Calculated properties

deprotonation of [Al(C6H5O7)(H2O)3] to [Al(C6H5O7)(OH)(H2O)2]⁻ and H⁺ in aqueous solution, ligand, in any protonation state: citrate
functional: LC-ωPBE-D3(BJ)/SMD//B3LYP-D4 with no outer waters and a literature proton hydration energy
remark: the same calculation in ωB97M-V/SMD missed its lab check; the method's mean absolute error on like measurements is 4.1 log units
pKa at 25 °C: 5.4

the aqueous equilibrium [VO2(C3H4O4)(H2O)3]⁺ ⇌ [VO(C3H2O4)(OH)(H2O)2] + H2O + H⁺, ligand, in any protonation state: malonate
functional: ωB97M-V/SMD//B3LYP-D4 with 12 explicit outer waters plus a DLPNO-CCSD(T) correction found without them
remark: the same calculation in ωB97M-V/SMD missed its lab check; the method's mean absolute error on like measurements is 1.9 log units
pKa at 25 °C: 0.3

acid-base equilibrium [Si(C3H2O4)(OH)3]⁻ + H2O ⇌ H⁺ + [Si(C3H2O4)(OH)4]²⁻ in water, ligand, in any protonation state: malonate
functional: DLPNO-CCSD(T)/CBS//B3LYP-D4 plus ωB97M-V/SMD solvation with no outer waters and a literature proton hydration energy
remark: the same calculation in ωB97M-V/SMD missed its lab check; the method's mean absolute error on like measurements is 4.4 log units
pKa at 25 °C: 10.4

protolytic equilibrium [Cu(C2HO4)(H2O)2] ⇌ H⁺ + [Cu(C2O4)(H2O)]⁻ + H2O in aqueous medium, ligand, in any protonation state: oxalate
functional: r²SCAN-D4/SMD//B3LYP-D4 with no outer waters and a literature proton hydration energy
remark: the same calculation in ωB97M-V/SMD missed its lab check; the method's mean absolute error on like measurements is 4.0 log units
pKa at 25 °C: 2.9

H⁺ dissociation from aqueous [TaF5(OH)]⁻ to form [TaOF5]²⁻
functional: ωB97M-V/SMD//B3LYP-D4 with 12 explicit outer waters plus a DLPNO-CCSD(T) correction found without them
remark: the same calculation in ωB97M-V/SMD missed its lab check; the method's mean absolute error on like measurements is 1.9 log units
pKa at 25 °C: 3.6

ionization of neutral MoO2Cl(OH)(H2O)2 in water yielding the MoO3Cl⁻ anion, H⁺ and 2 H2O
functional: ωB97M-V/C-PCM//B3LYP-D4 with no outer waters and a literature proton hydration energy
remark: the same calculation in ωB97M-V/SMD missed its lab check
pKa at 25 °C: -3.2

H⁺ dissociation from aqueous [Si(C6H6O7)(OH)3]⁻ to form [Si(C6H5O7)(OH)3]²⁻, ligand, in any protonation state: citrate
functional: LC-ωPBE-D3(BJ)/SMD//B3LYP-D4 with no outer waters and a literature proton hydration energy
remark: the same calculation in ωB97M-V/SMD missed its lab check; the method's mean absolute error on like measurements is 4.1 log units
pKa at 25 °C: 7.8

the aqueous equilibrium [Zn(NH3)(H2O)5]²⁺ ⇌ [Zn(NH3)(OH)(H2O)3]⁺ + H2O + H⁺
functional: ωB97M-V/SMD//B3LYP-D4 with no outer waters and a literature proton hydration energy
remark: this method missed its lab check; the method's mean absolute error on like measurements is 4.1 log units
pKa at 25 °C: 6.7
standard Gibbs energy of reaction at 25 °C: 38.1 kJ/mol

loss of H⁺ and H2O from [Fe(C3H3O4)(H2O)5]²⁺ to give [Fe(C3H2O4)(H2O)4]⁺ in aqueous solution, ligand, in any protonation state: malonate
functional: r²SCAN-D4/SMD//B3LYP-D4 with no outer waters and a literature proton hydration energy
remark: the same calculation in ωB97M-V/SMD missed its lab check; the method's mean absolute error on like measurements is 4.0 log units
pKa at 25 °C: -5.9

the aqueous equilibrium [FeCl3(H2O)3] ⇌ [FeCl3(OH)]⁻ + 2 H2O + H⁺
functional: ωB97M-V/C-PCM//B3LYP-D4 with no outer waters and a literature proton hydration energy
remark: the same calculation in ωB97M-V/SMD missed its lab check
pKa at 25 °C: -2.7

H⁺ release from [Rh(H2O)6]³⁺ to form [Rh(OH)(H2O)5]²⁺ in aqueous solution
functional: PBE0-D3(BJ)/SMD//B3LYP-D4 with 12 explicit outer waters
remark: the same calculation in ωB97M-V/SMD missed its lab check; the method's mean absolute error on like measurements is 2.2 log units
pKa at 25 °C: -0.8

H⁺ dissociation from aqueous [Pd(OH)5(H2O)]⁻ to form [Pd(OH)6]²⁻
functional: LC-ωPBE-D3(BJ)/SMD//B3LYP-D4 with no outer waters and a literature proton hydration energy
remark: the same calculation in ωB97M-V/SMD missed its lab check; the method's mean absolute error on like measurements is 4.1 log units
pKa at 25 °C: 11.2

the aqueous equilibrium [Co(NH3)2(H2O)4]²⁺ ⇌ [Co(NH3)2(OH)(H2O)3]⁺ + H⁺
functional: ωB97M-V/SMD//B3LYP-D4 with 12 explicit outer waters
remark: this method missed its lab check; the method's mean absolute error on like measurements is 1.6 log units
pKa at 25 °C: 9.2
standard Gibbs energy of reaction at 25 °C: 52.6 kJ/mol

dissociation equilibrium [Bi(H2PO4)(H2O)7]²⁺ ⇄ H⁺ + [Bi(H2PO4)(OH)(H2O)4]⁺ + 2 H2O in aqueous medium, ligand, in any protonation state: phosphate
functional: r²SCAN-D4/SMD//B3LYP-D4 with no outer waters and a literature proton hydration energy
remark: the same calculation in ωB97M-V/SMD missed its lab check; the method's mean absolute error on like measurements is 4.0 log units
pKa at 25 °C: -2.1

the aqueous equilibrium [Cu(C5H7O2)(H2O)] ⇌ [Cu(C5H7O2)(OH)]⁻ + H⁺, ligand, in any protonation state: acetylacetonate
functional: ωB97M-V/SMD//B3LYP-D4 with 12 explicit outer waters
remark: this method missed its lab check; the method's mean absolute error on like measurements is 1.6 log units
pKa at 25 °C: 10.0
standard Gibbs energy of reaction at 25 °C: 57.3 kJ/mol

H⁺ dissociation from aqueous [MoF6(OH)]⁻ to form [MoOF6]²⁻
functional: ωB97M-V/SMD//B3LYP-D4 with no outer waters and a literature proton hydration energy
remark: this method missed its lab check; the method's mean absolute error on like measurements is 4.1 log units
pKa at 25 °C: -14.3
standard Gibbs energy of reaction at 25 °C: -81.9 kJ/mol

H⁺ release from [Cr(NH3)(H2O)5]³⁺ to form [Cr(NH3)(OH)(H2O)4]²⁺ in aqueous solution
functional: r²SCAN-D4/SMD//B3LYP-D4 with 12 explicit outer waters
remark: the same calculation in ωB97M-V/SMD missed its lab check; the method's mean absolute error on like measurements is 2.6 log units
pKa at 25 °C: 0.5

the aqueous equilibrium [Ru(NH3)(H2O)5]³⁺ ⇌ [Ru(NH3)(OH)(H2O)4]²⁺ + H⁺
functional: ωB97M-V/C-PCM//B3LYP-D4 with no outer waters and a literature proton hydration energy
remark: the same calculation in ωB97M-V/SMD missed its lab check
pKa at 25 °C: -13.3

loss of H⁺ and H2O from [Ru(C2H7O7P2)(H2O)5]²⁺ to give [Ru(C2H6O7P2)(H2O)4]⁺ in aqueous solution, ligand, in any protonation state: 1-hydroxyethane-1,1-diphosphonate
functional: PBE0-D3(BJ)/SMD//B3LYP-D4 with no outer waters and a literature proton hydration energy
remark: the same calculation in ωB97M-V/SMD missed its lab check; the method's mean absolute error on like measurements is 4.1 log units
pKa at 25 °C: -6.0

aqueous equilibrium H2P2O7²⁻ ⇌ HP2O7³⁻ + H⁺, ligand, in any protonation state: pyrophosphate
functional: ωB97M-V/SMD//B3LYP-D4 with 12 explicit outer waters
remark: the method's mean absolute error on like measurements is 1.1 log units
pKa at 25 °C: 6.2
standard Gibbs energy of reaction at 25 °C: 35.4 kJ/mol

H⁺ release from [Co(H2O)6]³⁺ to form [Co(OH)(H2O)5]²⁺ in aqueous solution
functional: ωB97M-V/SMD//B3LYP-D4 with 12 explicit outer waters plus a DLPNO-CCSD(T) correction found without them
remark: the same calculation in ωB97M-V/SMD missed its lab check; the method's mean absolute error on like measurements is 1.9 log units
pKa at 25 °C: -2.1

protolytic equilibrium [SbF2(OH)(H2O)2] ⇌ H⁺ + [SbF2(OH)2]⁻ + H2O in aqueous medium
functional: ωB97M-V/SMD//B3LYP-D4 with 12 explicit outer waters plus a DLPNO-CCSD(T) correction found without them
remark: the same calculation in ωB97M-V/SMD missed its lab check; the method's mean absolute error on like measurements is 1.9 log units; a structure keeps a stray imaginary mode
pKa at 25 °C: 4.5

[RuO(H2O)5]2+ = [Ru(OH)3(H2O)3]+ + H+ (aqueous)
functional: r²SCAN-D4/SMD//B3LYP-D4 with no outer waters and a literature proton hydration energy
remark: the same calculation in ωB97M-V/SMD missed its lab check; the method's mean absolute error on like measurements is 4.0 log units
pKa at 25 °C: -5.8

the aqueous equilibrium [Ce(H2PO4)(H2O)7]²⁺ + H2O ⇌ [Ce(HPO4)(H2O)8]⁺ + H⁺, ligand, in any protonation state: phosphate
functional: ωB97M-V/SMD//B3LYP-D4 with no outer waters and a literature proton hydration energy
remark: this method missed its lab check; the method's mean absolute error on like measurements is 4.1 log units
pKa at 25 °C: 2.0
standard Gibbs energy of reaction at 25 °C: 11.2 kJ/mol